Task: estimate the transition-state theory on HSE06-D3(BJ)//r²SCAN+rVV10 with a CCSD(T) cluster correction result for the etch step (*O)SiF3 + ClF3(g) → *OClF2 + SiF4(g) (ClF3 breaking the last Si-O back bond; once the site has reacted with 2 HF) on amorphous SiO2 with 4.1 F per nm² (at the Si that starts bonded to F at 1.56, F at 1.57, F at 1.57 and O at 1.60 Å, whose 1.60 Å bond breaks, 1.45 nm² cell) (remark: r2SCAN+rVV10 missed its lab check on barriers; a lower path may exist; one patch of a glass that a learned potential made; one site of one small amorphous model; the surface is metastable, as it has a lower form).
Answer: log₁₀ of the barrier-crossing rate (s⁻¹ per free site) from the gas phase at 25 °C and 1 Torr -19.4, log₁₀ of the barrier-crossing rate (s⁻¹ per free site) from the gas phase at 250 °C and 1 Torr -11.3, log₁₀ of the barrier-crossing rate (s⁻¹ per free site) from the gas phase at 600 °C and 1 Torr -6.8, log10 of the rate constant in s⁻¹ for reaction from the adsorbed state at 25 °C -13.2, log10 of the rate constant in s⁻¹ for reaction from the adsorbed state at 250 °C -3.1 and log10 of the rate constant in s⁻¹ for reaction from the adsorbed state at 600 °C 2.3